{"formula": "ZrTe2", "case": "sheet", "xc": "PBE+SOC", "work function [eV]": 4.8}